Calculated properties

1. Pb$_{2}$B$_{5}$O$_{9}$Br in Pnn2, orthorhombic: r2SCAN meta-GGA B/G 1.69, longitudinal speed of sound 4.99 km s⁻¹, transverse speed of sound 2.87 km s⁻¹, average sound velocity 3.18 km s⁻¹, Debye temperature (Θ$_{D}$) 406 K, κ$_{L}$,min 1.1 W m-1 K-1